Relaxed structures from a DFT study of interstitial He at the coherent twin boundary on (111) in Al (Fm-3m)

They can include metastable forms, forms that only their symmetry keeps from distorting, and reference structures, such as a clean host or a free molecule. Many lattices were held, and may come from another functional. Learned potentials proposed many of the starting structures, and made any amorphous part.

A periodic cell with the fault and a point defect at one site (192 Al and 1 He atoms), relaxed in r2SCAN:
193
Lattice="8.4618 -4.8854 0 0 9.7708 0 0 0 36.9409" pbc="T T T"
Al 5.641 -3.257 2.27
Al 1.41 -0.814 2.27
Al 4.231 -0.814 2.27
Al 7.051 -0.814 2.271
Al 0 1.628 2.27
Al 2.82 1.629 2.268
Al 5.64 1.628 2.27
Al 1.41 4.071 2.27
Al 4.23 4.071 2.27
Al 7.051 4.071 2.271
Al 0 6.514 2.27
Al 2.82 6.514 2.271
Al 7.051 -4.071 4.568
Al 2.82 -1.628 4.568
Al 5.641 -1.628 4.568
Al 1.409 0.814 4.567
Al 4.231 0.814 4.567
Al 7.051 0.814 4.568
Al 0 3.257 4.568
Al 2.82 3.258 4.567
Al 5.64 3.257 4.568
Al 1.41 5.7 4.568
Al 4.23 5.7 4.568
Al -0.001 8.143 4.568
Al 4.23 -2.442 6.86
Al 7.051 -2.442 6.86
Al 0 0 6.86
Al 2.82 -0.001 6.86
Al 5.641 0 6.86
Al 1.409 2.443 6.86
Al 4.231 2.443 6.86
Al 7.051 2.443 6.86
Al 0 4.885 6.86
Al 2.82 4.886 6.86
Al 5.641 4.885 6.86
Al 1.41 7.329 6.86
Al 5.641 -3.257 9.172
Al 8.461 -3.257 9.172
Al 1.409 -0.814 9.172
Al 4.231 -0.814 9.172
Al 7.051 -0.814 9.173
Al 2.82 1.629 9.171
Al 5.641 1.628 9.172
Al 1.41 4.072 9.172
Al 4.23 4.072 9.172
Al 7.051 4.071 9.173
Al 0 6.514 9.172
Al 2.82 6.514 9.173
Al 4.231 -2.443 11.485
Al 7.05 -2.442 11.485
Al 0 0 11.487
Al 2.82 0 11.483
Al 5.641 0 11.487
Al 8.461 0.001 11.485
Al 1.41 2.443 11.483
Al 4.231 2.443 11.483
Al 7.052 2.443 11.485
Al 2.82 4.886 11.487
Al 5.641 4.887 11.485
Al 1.409 7.327 11.485
Al 7.051 -4.069 13.781
Al 2.82 -1.625 13.772
Al 5.639 -1.629 13.781
Al 1.41 0.815 13.784
Al 4.23 0.815 13.784
Al 7.051 0.816 13.781
Al 0.002 3.256 13.772
Al 2.82 3.257 13.784
Al 5.638 3.256 13.772
Al 1.408 5.699 13.781
Al 4.232 5.699 13.781
Al 0.001 8.142 13.781
Al 5.641 -3.257 16.091
Al 1.414 -0.813 16.081
Al 4.227 -0.813 16.081
Al 7.073 -0.826 16.061
Al 0.002 1.631 16.081
Al 2.82 1.629 16.109
Al 5.638 1.631 16.081
Al 1.409 4.068 16.081
Al 4.231 4.068 16.081
Al 7.029 4.059 16.061
Al 0 6.514 16.091
Al 2.82 6.539 16.061
Al 5.711 -0.041 18.313
Al 8.391 4.845 18.313
Al 2.82 4.967 18.313
Al 7.076 -2.465 18.398
Al 4.237 -2.409 18.398
Al 2.82 0.017 18.42
Al 1.424 2.435 18.42
Al 4.216 2.435 18.42
Al 7.026 2.42 18.398
Al 0.032 4.875 18.398
Al 5.608 4.875 18.398
Al 1.403 7.362 18.398
Al 1.121 0.648 20.564
Al 4.519 0.648 20.564
Al 2.82 3.591 20.564
Al 5.734 -1.683 20.722
Al 2.82 -1.551 20.729
Al 7.145 0.761 20.722
Al 0.067 3.218 20.729
Al 5.574 3.218 20.729
Al 8.368 3.203 20.722
Al 6.957 5.647 20.722
Al 1.409 5.808 20.722
Al 4.231 5.808 20.722
He 2.82 1.629 21.457
Al 1.419 -0.775 23.033
Al 4.221 -0.775 23.033
Al 7.073 -0.827 23.046
Al 0.038 1.617 23.033
Al 5.602 1.617 23.033
Al 1.439 4.044 23.033
Al 4.201 4.044 23.033
Al 7.029 4.059 23.046
Al 2.82 6.54 23.046
Al 5.641 -3.257 23.057
Al 0 6.514 23.057
Al 2.82 1.629 23.499
Al 4.23 -2.443 25.358
Al 7.051 -2.442 25.358
Al 0.001 0.001 25.358
Al 5.64 0.001 25.358
Al 8.461 0 25.358
Al 7.051 2.443 25.358
Al 2.82 4.884 25.358
Al 5.641 4.886 25.358
Al 1.41 7.328 25.358
Al 2.82 -0.056 25.497
Al 1.361 2.471 25.497
Al 4.279 2.471 25.497
Al 7.051 -4.068 27.693
Al 5.638 -1.63 27.693
Al 8.439 -1.615 27.731
Al 1.4 0.809 27.736
Al 4.241 0.809 27.736
Al 7.051 0.817 27.693
Al 2.82 3.269 27.736
Al 5.663 3.27 27.731
Al 1.407 5.698 27.693
Al 4.233 5.698 27.693
Al 0.002 8.141 27.693
Al 2.82 8.117 27.731
Al 4.234 -2.444 30.026
Al 7.048 -2.445 30.026
Al 2.82 -0.003 30.034
Al 5.647 -0.003 30.028
Al 1.407 2.445 30.034
Al 4.233 2.445 30.034
Al 7.055 2.44 30.026
Al 0 4.89 30.026
Al 2.82 4.893 30.028
Al 5.64 4.89 30.026
Al 8.455 4.882 30.028
Al 1.406 7.327 30.026
Al 5.641 -3.257 32.325
Al 8.46 -3.257 32.323
Al 4.231 -0.815 32.323
Al 7.052 -0.815 32.323
Al 2.82 1.629 32.326
Al 5.642 1.628 32.323
Al 1.41 4.073 32.323
Al 4.231 4.073 32.323
Al 7.05 4.071 32.323
Al 0 6.514 32.325
Al 2.82 6.516 32.323
Al 1.409 8.956 32.323
Al 7.051 -4.071 34.621
Al 2.82 -1.628 34.621
Al 5.64 -1.628 34.621
Al 1.41 0.814 34.623
Al 4.231 0.814 34.623
Al 7.051 0.815 34.621
Al 0 3.257 34.621
Al 2.82 3.258 34.623
Al 5.641 3.257 34.621
Al 1.41 5.7 34.621
Al 4.231 5.7 34.621
Al 0 8.143 34.621
Al 4.23 -2.443 36.917
Al 7.051 -2.442 36.917
Al 0 0 36.917
Al 2.82 -0.001 36.917
Al 5.641 0 36.917
Al 1.409 2.444 36.917
Al 4.231 2.444 36.917
Al 7.051 2.443 36.917
Al -0.001 4.885 36.917
Al 2.82 4.886 36.917
Al 5.641 4.885 36.917
Al 1.41 7.328 36.917

A periodic cell with the fault and a point defect at one site (192 Al and 1 He atoms), relaxed in r2SCAN:
193
Lattice="8.4618 -4.8854 0 0 9.7708 0 0 0 36.9409" pbc="T T T"
He 1.352 0.847 1.143
Al 4.201 -0.798 2.262
Al 7.016 -0.787 2.273
Al 5.681 1.648 2.272
Al 1.411 4.018 2.253
Al 4.267 4.09 2.272
Al 7.097 4.096 2.253
Al 0.001 6.471 2.272
Al 2.823 6.468 2.272
Al 5.599 6.53 2.273
Al 8.303 -3.166 2.41
Al 2.967 1.7 2.38
Al 1.421 8.793 2.38
Al 5.635 -1.626 4.59
Al 8.455 -1.603 4.63
Al 1.409 0.814 4.553
Al 4.253 0.808 4.622
Al 7.051 0.815 4.599
Al 8.449 3.239 4.619
Al 2.828 3.276 4.619
Al 5.65 3.26 4.587
Al 1.411 5.689 4.587
Al 4.229 5.698 4.599
Al 7.025 5.691 4.63
Al 2.836 8.125 4.622
Al 4.232 -2.444 6.909
Al 7.047 -2.441 6.903
Al 0.006 0.002 6.895
Al 2.814 0.003 6.895
Al 5.642 -0.002 6.909
Al 1.411 2.435 6.895
Al 4.234 2.444 6.901
Al 7.049 2.442 6.907
Al 0 4.889 6.911
Al 2.819 4.886 6.907
Al 5.638 4.882 6.911
Al 1.41 7.323 6.901
Al 5.642 -3.258 9.223
Al 1.41 -0.815 9.217
Al 4.229 -0.814 9.22
Al 7.052 -0.816 9.223
Al -0.001 1.628 9.216
Al 2.82 1.628 9.217
Al 5.639 1.627 9.223
Al 1.41 4.069 9.22
Al 4.228 4.069 9.223
Al 7.052 4.071 9.22
Al 0 6.516 9.223
Al 2.819 6.515 9.223
Al 4.23 -2.443 11.537
Al 7.051 -2.443 11.539
Al 0 0 11.537
Al 2.819 0 11.538
Al 5.641 -0.001 11.537
Al 1.41 2.442 11.537
Al 4.23 2.442 11.538
Al 7.05 2.442 11.538
Al -0.001 4.885 11.537
Al 2.82 4.885 11.538
Al 5.64 4.885 11.537
Al 1.41 7.328 11.538
Al 2.82 -1.628 13.833
Al 5.64 -1.629 13.833
Al 1.409 0.814 13.834
Al 4.23 0.814 13.833
Al 7.051 0.814 13.832
Al 0 3.256 13.833
Al 2.819 3.256 13.833
Al 5.64 3.256 13.833
Al 8.461 3.257 13.833
Al 1.409 5.699 13.833
Al 4.23 5.699 13.832
Al 7.051 5.699 13.833
Al 5.641 -3.257 16.133
Al 8.461 -3.257 16.133
Al 4.23 -0.815 16.133
Al 7.051 -0.815 16.133
Al 2.82 1.628 16.133
Al 5.64 1.628 16.133
Al 1.41 4.071 16.133
Al 4.23 4.07 16.133
Al 7.051 4.071 16.133
Al -0.001 6.514 16.133
Al 2.82 6.513 16.133
Al 1.41 8.956 16.133
Al 4.23 -2.443 18.43
Al 7.051 -2.444 18.43
Al 0 0 18.43
Al 2.819 0 18.43
Al 5.64 -0.001 18.43
Al 1.41 2.441 18.43
Al 4.23 2.442 18.43
Al 7.051 2.443 18.431
Al 0 4.885 18.43
Al 2.82 4.885 18.431
Al 5.641 4.885 18.43
Al 1.41 7.328 18.43
Al 7.051 -4.071 20.728
Al 2.819 -1.629 20.728
Al 5.641 -1.629 20.728
Al 1.41 0.814 20.729
Al 4.229 0.814 20.728
Al 7.051 0.814 20.728
Al -0.001 3.256 20.728
Al 2.82 3.256 20.728
Al 5.64 3.256 20.728
Al 1.41 5.699 20.728
Al 4.23 5.699 20.728
Al 0 8.142 20.728
Al 5.641 -3.257 23.028
Al 1.41 -0.814 23.028
Al 4.23 -0.815 23.028
Al 7.051 -0.815 23.028
Al 0 1.628 23.028
Al 2.819 1.628 23.028
Al 5.64 1.628 23.028
Al 1.409 4.07 23.029
Al 4.23 4.07 23.028
Al 7.051 4.071 23.029
Al 0 6.514 23.028
Al 2.82 6.514 23.028
Al 7.051 -2.443 25.324
Al 0 0 25.323
Al 2.82 0 25.323
Al 5.641 0 25.323
Al 1.41 2.442 25.323
Al 4.23 2.442 25.324
Al 7.051 2.442 25.323
Al -0.001 4.885 25.323
Al 2.82 4.885 25.323
Al 5.64 4.885 25.323
Al 1.41 7.328 25.324
Al 4.23 7.327 25.323
Al 7.052 -4.072 27.638
Al 2.82 -1.629 27.638
Al 5.641 -1.629 27.637
Al 1.41 0.813 27.641
Al 4.23 0.813 27.638
Al 7.051 0.813 27.637
Al 0 3.256 27.638
Al 2.82 3.256 27.638
Al 5.641 3.256 27.637
Al 1.41 5.699 27.637
Al 4.231 5.699 27.637
Al 0 8.142 27.638
Al 4.23 -2.442 29.953
Al 7.052 -2.444 29.956
Al 2.821 -0.001 29.958
Al 5.639 -0.001 29.953
Al 1.41 2.443 29.959
Al 4.23 2.441 29.956
Al 7.052 2.443 29.952
Al 0 4.883 29.952
Al 2.82 4.884 29.952
Al 5.642 4.885 29.952
Al 1.41 7.328 29.956
Al -0.001 9.769 29.959
Al 5.639 -3.255 32.246
Al 7.048 -0.815 32.246
Al 5.643 1.629 32.248
Al 4.235 4.072 32.245
Al 0 6.509 32.245
Al 2.82 6.511 32.248
Al 1.411 -0.811 32.257
Al 4.234 -0.817 32.255
Al 0.004 1.625 32.257
Al 2.817 1.625 32.257
Al 1.41 4.075 32.252
Al 7.048 4.068 32.252
Al 8.446 -1.612 34.535
Al 4.25 0.816 34.542
Al 8.457 3.231 34.532
Al 2.84 3.273 34.532
Al 7.029 5.703 34.535
Al 2.828 8.123 34.542
Al 5.651 -1.635 34.573
Al 1.41 0.813 34.593
Al 7.051 0.813 34.562
Al 5.635 3.251 34.569
Al 1.412 5.707 34.569
Al 4.231 5.7 34.562
Al 2.94 -0.07 36.785
Al 1.421 2.597 36.757
Al 8.332 4.797 36.757
Al 4.263 -2.461 36.883
Al 7.097 -2.47 36.903
Al 5.672 -0.02 36.883
Al 8.459 0.035 36.881
Al 4.2 2.423 36.894
Al 7.021 2.417 36.882
Al 2.827 4.923 36.882
Al 5.609 4.869 36.881
Al 1.411 7.363 36.894
